crystal; theory; remark; Sb_Ru–V_Ru pair migration barrier along [1-100] [eV]; Sb_Ru–V_Ru pair migration barrier along [11-2-6] [eV]
grain-boundary diffusion of Sb along the (11-21)[1-100] symmetric tilt boundary of hcp Ru; RPBE; the same calculation in r2SCAN missed its lab check; 1.77; 1.77